Q: What does r2SCAN+rVV10 give for Cl6H8N2Nb [Fm-3m]?
A: The width of the fully spin-polarized energy window below the VBM is 2.41 eV and the energy of the other spin channel's band edge above the conduction band minimum is 0.47 eV.